Crystal	Symmetry	Theory	Energy of formation [eV per atom]
SrNd4Si3O13	P63	DFT-r2SCAN	-3.52